Calculated properties

Task: estimate the r2SCAN+rVV10 result for (Gd, Ta) co-doped monoclinic HfO$_2$ (P21/c) with 12.5% Gd and 12.5% Ta on the cation sites (unstressed, disorder represented by a single Hf$_{24}$Gd$_4$Ta$_4$O$_{64}$ quasirandom cell).
Answer: lattice parameter β of the monoclinic cell 99.0 ° and cell volume normalised by the number of cation sites 34.73 Å³

Q: What does r2SCAN+rVV10 give for monoclinic (P21/c) ZrO2 with Ge on 6.25% of the cation sites, with the dopants filling adjacent cation planes in turn, normal to the polar phase's b axis (stress-free, Zr30Ge2O64 cell)?
A: The lattice parameter β of the monoclinic cell is 98.9 ° and the cell volume normalised by the number of cation sites is 34.97 Å³.

Q: What does r2SCAN+rVV10 give for monoclinic (P21/c) HfO2 with Sn on 18.8% of the cation sites (stress-free, one quasi-random Hf26Sn6O64 cell)?
A: The lattice parameter β of the monoclinic cell is 98.6 ° and the cell volume normalised by the number of cation sites is 34.45 Å³.

Task: estimate the r2SCAN+rVV10 result for monoclinic HfO$_2$, space group P21/c, with Ge substituted on 25% of the cation sublattice (unstressed, disorder represented by a single Hf$_{24}$Ge$_8$O$_{64}$ quasirandom cell) (remark: the monoclinic phase is strongly distorted).
Answer: lattice parameter β of the monoclinic cell 96.4 ° and cell volume normalised by the number of cation sites 33.08 Å³